DFT results

According to HISS+SOC, the (100) surface of alpha-sodium monouranate (thickness t = 11.4 Å) has an electron affinity (EA) of 3.07 eV. At the LDA level, the (10$\bar{1}$0) surface of Pb$_{3}$Sn$_{3}$S$_{2}$Se$_{4}$ [P$\bar{3}$m1] (thickness t = 3.6 Å) shows an electron affinity (EA) of 4.25 eV. According to GGA-PBEsol, the (110) surface of silver monochloride (AgCl) [P4$_{2}$/mnm] (thickness t = 17.5 Å) (remark: doubtful: the cells may differ in a second way, such as a distortion that only some of them made, so their differences needn't come from the stated change) has an electron affinity (EA) of 4.86 eV. Experiment gives AgCl (Fm-3m) an electron affinity of 3 eV. At the rVV10 level, a two-dimensional structure of PbZnTe$_{2}$ [R3m] (3L) (remark: doubtful) shows an electron affinity (EA) of 4.67 eV. According to HSE, the (100) surface of BeHg$_{3}$Te$_{4}$ [I$\bar{4}$2m] (thickness t = 6.3 Å) has an electron affinity (EA) of 4.09 eV. According to HSE, carbon on the phosphorus site ($\mathrm{C_{P}}$) in a sheet of CaPS$_{3}$ (site fraction 1/6) (remark: doubtful: the cell's symmetry or starting geometry may have kept it from a lower structure) has an electron affinity (EA) of 6.32 eV. At the HSE12s level, a two-dimensional structure of ordered W$_{0.5}$Mo$_{0.5}$S$_{1.5}$Se$_{0.5}$ [P2/m] (2L) shows an electron affinity (EA) of 4.25 eV. At the LDA level, a sheet of PtS2Cl2 [C2/m] (4 layers) shows an electron affinity (EA) of 6.26 eV. According to r²SCAN, the (100) surface of InRhO$_{3}$ [Pnma] (thickness t = 8.1 Å) has an electron affinity (EA) of 4.69 eV. At the HSE level, the (100) surface of K$_{4}$H$_{3}$F [I4/mmm] (thickness t = 5.5 Å) shows an electron affinity (EA) of 0.58 eV. According to GGA-PBEsol, the (010) surface of ordered In$_{0.5}$Al$_{0.5}$P$_{0.5}$As$_{0.5}$ [Pmm2] (thickness t = 10.2 Å) has an electron affinity (EA) of 4.43 eV. At the r2SCAN+rVV10 level, a two-dimensional structure of BiSF [P3m1] (3L) (remark: doubtful) shows an electron affinity (EA) of 6.94 eV.